First-principles data

amorphous SiO2 with 4.1 OH per nm², etch step (*O)2SiF2 + HF(g) → (*O)SiF3 + *OH (HF breaking the Si-O back bond, with a neighbouring group of the surface as the proton's relay), at a site where one Si atom starts bonded to F at 1.58, F at 1.58, O at 1.59, O at 1.61 Å, 1.45 nm² cell; rev-vdW-DF2//r2SCAN+rVV10 (remark: not checked against measurements; one patch of a glass that a learned potential made; one site of one small amorphous model; the surface is metastable, as it has a lower form); adsorption energy E_ads prior to reaction, with negative values for exothermic adsorption -0.58 eV
bare silicon (001) wafer surface, 2×1 reconstructed, reaction BH3(g) → BH2* + H* (dissociative adsorption; BH2 goes to the As atom and H to the Si atom) at the two atoms of one dimer (bare Si and bare As), 2.36 nm² slab cell; r2SCAN+rVV10 (remark: not checked against measurements; the adsorbed state is at another site); E_ads of the unreacted molecule (negative = bound) -2.22 eV
H-saturated 4H-SiC(11-20), reaction SiCl2(g) + H* → SiHCl2* (insertion in a surface bond) at a surface Si atom, 1.07 nm² slab cell; HSE06-D3(BJ)//r2SCAN+rVV10 (remark: not checked against measurements); E_ads of the unreacted molecule (negative = bound) -0.76 eV; reaction energy from separated reactants to product -1.83 eV
β-Si3N4(0001) slab with 6.0 NH2 and 6.0 NH surface sites per nm², reaction N-H* + SiHCl3 → N-SiCl3* + H2 (first ligand exchange), periodic cell with a 1.50 nm² cross section; r2SCAN+rVV10 (remark: not checked against measurements); binding energy of the reactant to the surface (negative if bound) -0.65 eV; net energy change from isolated reactants to isolated products -1.12 eV; pre-desorption reaction energy E_rxn (vs. separated reactants) -1.18 eV; gaseous product desorption energy 0.07 eV
clean, stepped (001) surface of silicon (2×1, SB steps, rebonded edge), reaction H2O(g) → OH* + H* (dissociative adsorption) at the two atoms of the upper terrace's last dimer (bare Si and bare Si), 4.73 nm² slab cell; RPBE//r2SCAN+rVV10 (remark: not checked against measurements; the steps were kept buckled, though a level form with spins is lower in some methods); E_ads of the unreacted molecule (negative = bound) -0.48 eV; reaction energy from separated reactants to product -2.06 eV
bare (100) facet of TiN, etch step NF3(g) → 2 F (each on 1 Ti) + NF (on 2 Ti) (NF3 breaking its N-F bond), lateral cell area of 1.16 nm²; rev-vdW-DF2//r2SCAN+rVV10 (remark: not checked against measurements); adsorption energy E_ads prior to reaction, with negative values for exothermic adsorption -0.39 eV; reaction energy relative to the separated reactants -6.71 eV
clean Si(001)-2×1 with its outermost two layers replaced by Ge, reaction SiH4(g) → SiH3* + H* (dissociative adsorption) at the two atoms of one dimer (bare Ge and bare Ge), 2.36 nm² slab cell; r2SCAN+rVV10 (remark: not checked against measurements); E_ads of the unreacted molecule (negative = bound) -0.35 eV; reaction energy from separated reactants to product -1.53 eV
clean Si(001)-(2×1) surface with a nearby Sn atom in the nearest equivalent top site without a bond to the reaction site, reaction GeH4(g) → GeH3* + H* (dissociative adsorption) at the two atoms of one dimer (bare Si and bare Si), 2.36 nm² slab cell; RPBE//r2SCAN+rVV10 (remark: not checked against measurements); E_ads of the unreacted molecule (negative = bound) 0.02 eV; reaction energy from separated reactants to product -1.74 eV
bare germanium (001) wafer surface, 2×1 reconstructed, reaction GeH4(g) → GeH3* + H* (dissociative adsorption) at neighbouring atoms of two dimers in one row (bare Ge and bare Ge), 2.56 nm² slab cell; r2SCAN+rVV10 (remark: not checked against measurements); E_ads of the unreacted molecule (negative = bound) -0.40 eV; reaction energy from separated reactants to product -1.46 eV
clean GaN(0001)-2×2 with Ga adatoms, reaction C3H8(g) → CH(CH3)2* + H* (dissociative adsorption; CH(CH3)2 goes to the Ga rest atom and H to the Ga adatom) at an adatom and the nearest rest atom (bare Ga and bare Ga), 1.05 nm² cell; rev-vdW-DF2//r2SCAN+rVV10 (remark: not checked against measurements); E_ads of the unreacted molecule (negative = bound) -0.29 eV; reaction energy from separated reactants to product -0.21 eV
zinc-blende ZnS(110), with one H2S for each top Zn, a third of them split into SH and H, etch step *Zn + *SH + HBr(g) → *Zn-Br + H2S(g) (HBr turning SH into H2S), lateral cell area of 1.22 nm²; rev-vdW-DF2//r2SCAN+rVV10 (remark: not checked against measurements; the reference surface relaxed to a lower form); adsorption energy E_ads prior to reaction, with negative values for exothermic adsorption -0.35 eV; energy of reaction between the separated reactants and the separated products -0.52 eV; E_rxn at the best site found, isolated reactants to isolated products -0.53 eV
bare anatase TiO2(101), etch step *TiCl3 + HCl(g) → *TiCl3-Cl + H (on 1 O) (HCl splitting its H-Cl bond; once the site has reacted with 3 HCl), 1.16 nm² cell; RPBE//r2SCAN+rVV10 (remark: not checked against measurements); adsorption energy E_ads prior to reaction, with negative values for exothermic adsorption -0.05 eV
hydroxylated α-Al2O3(0001), with 15.3 bridging OH per nm², reaction O-H* + Si(OEt)4 → O-Si(OEt)3* + EtOH (first ligand exchange), 1.37 nm² cell; HSE06-D3(BJ)//r2SCAN+rVV10 (remark: not checked against measurements); E_ads of the unreacted molecule (negative = bound) -1.17 eV; E(separated products) − E(separated reactants) -0.85 eV; energy of the separated products relative to the separated reactants, at the best site found -1.02 eV; pre-desorption reaction energy, from separated reactants to adsorbed products -1.69 eV; product desorption energy 0.84 eV
amorphous-phase HfO2, θ(F) = 6.7 nm⁻², ligand transfer F* + SiCl4 → Cl* + SiFCl3, which hands Cl to a top Hf atom (originally bonded to 5 F and 1 O), lateral cell area of 1.19 nm²; r2SCAN+rVV10 (remark: not checked against measurements; one patch of a glass that a learned potential made; the surface is metastable, as it has a lower form); adsorption energy E_ads prior to reaction, with negative values for exothermic adsorption -0.67 eV; energy of reaction between the separated reactants and the separated products -0.30 eV; energy of the adsorbed product state with respect to the separated reactants -0.63 eV; E_des of the gaseous product 0.34 eV
unpassivated β-Ga2O3(010), reaction SiMe3(NMe2) → SiMe3* + NMe2* (dissociative adsorption), 1.37 nm² slab cell; RPBE//r2SCAN+rVV10 (remark: not checked against measurements); E_ads of the unreacted molecule (negative = bound) -0.33 eV; reaction energy from separated reactants to product -1.25 eV